Simulation summary

[HSE12s] magnesium boron nitride (Mg3BN3) [P4/mmm, #123], (110) slab, film 8.7 angstroms in thickness: ionisation energy = 4.4 eV
[PBEsol] Nb2Zr2B3 [C2/m, #12]: calculated energy band gap = 0.0 eV
[PBEsol] Co2NiAgAl4 [Cmmm, #65], (100) slab, film 12.1 angstroms in thickness: work function = 4.1 eV
[PBEsol+D3] Ca2SnSe4 [Pbam, #55], (010) slab, film 17.5 angstroms in thickness: ionisation energy = 5.2 eV
[HSE06] BaGaSnSb3 [P21/m, #11], (010) slab, film 9.0 angstroms in thickness (remark: doubtful: this k-mesh is coarse for a metal): ionisation energy = 4.0 eV
[r2SCAN] Pd3In [Pm-3m, #221], Cu substituting for Pd (Cu_Pd), on 1 of 24 sublattice sites: ΔE_sub = 0.1 eV
[LDA] Fe7Co5Ni2 [P4/mmm, #123] (remark: doubtful: it includes the strain energy of another functional's geometry): formation energy = 0.1 eV atom⁻¹
[r2SCAN] cadmium telluride (CdTe) [Pmmn, #59], (001) slab, film 13.8 angstroms in thickness: work function = 4.5 eV; vs experimental value: CdTe (F-43m): work function = 5.5 eV (approximate, p-type)
[r²SCAN+SOC] Pb2CdS3 [Cmcm, #63], (001) slab, film 5.8 angstroms in thickness: EA = 3.2 eV
[PBEsol] La6CO5 [C2/m, #12], (010) slab, film 16.4 angstroms in thickness: work function = 2.4 eV
[rMS-RPBEl] YNiCuZn [R3m, #160]: density of states within about 0.2 eV of the Fermi energy = 0.559 states/eV per atom, average Fermi velocity = 5.318 10⁵ m/s
[r²SCAN+D3(BJ)] HfZr3S8 [P2/m, #10], freestanding sheet, 1-layer: EA = 5.2 eV
[HSE06] Ca3Sc2HfAs6 [C2/m, #12], neutral antisite Hf on the As sublattice (Hf_As) (site 2 of 2), 36 atoms per supercell, pure elements as reference (remark: doubtful: it includes the strain energy of another functional's geometry): formation energy = 1.9 eV
[r²SCAN+rVV10] KNaCdSnS4 [I-4, #82], (100) slab, film 17.4 angstroms in thickness: EA = 4.0 eV
[HSEsol] SnAg [P63/mmc]: density of states within about 0.4 eV of the Fermi energy = 0.328 states/eV per atom
[DD-RSH-CAM] Zn4S3Te [P-4m2, #115]: calculated largest energy gap near the Fermi level = 2.462 eV, calculated gap between the highest occupied and lowest unoccupied levels = 2.462 eV
[LDA] Ni4ZnAl [C2/m, #12], (100) slab, film 3.8 angstroms in thickness: work function = 4.5 eV
[PBEsol] Sc3PdGaSn [I4/mmm]: density of states within about 0.4 eV of the Fermi energy = 0.802 states/eV per atom, shear modulus (VRH average) = 33.35 GPa, aggregate Young's modulus Y (VRH) = 88.62 GPa, highest Gamma-point phonon wavenumber of the calculated cell = 255.6 cm-1, energy relative to the composition-weighted average of Sc3PdGa2 and Sc3PdSn2 in their P4/mmm forms = 22.08 meV/atom, VRH Poisson's ratio = 0.329
[vdW-DF] MnFe2PdNi2 [P4mm], (110) surface, 7.4 Å film: total magnetic moment per atom = 1.9 μB/atom
[r²SCAN+D4] LiCaGaN2 [P21/c]: calculated largest energy gap near the Fermi level = 2.859 eV, calculated gap between the highest occupied and lowest unoccupied levels = 2.859 eV
[r2SCAN] Sc2Zn3In3 [Pmmm, #47]: cell length a = 4.266 Å, cell parameter along the b axis = 4.273 Å, c = 8.469 Å
[BLYP] BaY3Ru [Pmma, #51], (001) slab, film 19.9 angstroms in thickness: calculated energy band gap = 0.0 eV
[MACE-MPA-0 (machine-learned potential)] LiCaBi [Pnma, #62], (100) slab, film 7.7 angstroms in thickness: E_surf = 0.8 J/m2
[HISS] RhGeTe [Pbca, #61], (001) slab, film 11.5 angstroms in thickness: EA = 4.8 eV
[PET-OMAD-S (machine-learned potential)] BaLaTe2 [P63/mmc], neutral Te vacancy, 32-atom cell, from the pure elements: formation energy = 3.2 eV
[r2SCAN] Au3InSnBi [R3, #146], neutral antisite In on the Bi sublattice (In_Bi), periodic cell with 24 atoms: mean outward relaxation of the nearest neighbours around the defect = -0.071 Å, largest displacement of a host atom = 0.111 Å
[PBEsol] Sr2Zn3O5, film, in (010) orientation,, about 8 Å thick, orientation given in the ordered crystal's axes, with magnesium in place of the outermost zinc: calculated minimum vertical band gap = 1.992 eV
[r²SCAN+D3(BJ)-ATM] SrCa5S6 [C2/m, #12], (010) slab, film 18.1 angstroms in thickness: E_surf = 1.2 J/m2
[LDA] BaNb7O9 [P4/mmm, #123], Cd substituting for Nb (Cd_Nb) (site 3 of 3), 14.3% Cd substitution: density of states within about 0.4 eV of the Fermi energy = 0.340 states/eV per atom
[r2SCAN] La2Pd2Cu [C2/m, #12]: cell length a = 9.717 Å, cell parameter along the b axis = 5.661 Å, c = 4.592 Å
[r2SCAN] SiGe [C2, #5], Sn substituting for Ge (Sn_Ge) (site 2 of 3), on 1 of 15 sublattice sites: calculated largest energy gap near the Fermi level = 0.657 eV, calculated gap between the highest occupied and lowest unoccupied levels = 0.657 eV; vs experimental value: Si0.5Ge0.5 (alloy, amorphous): optical gap = 1.43 eV (film, hydrogenated a-Si,Ge:H, about 50 at.% Ge, magnetron sputtered, Tauc plot)
[PBEsol] Pd2AuGa2 [P4/mbm, #127], (100) slab, film 10.7 angstroms in thickness: E_surf = 1.4 J/m2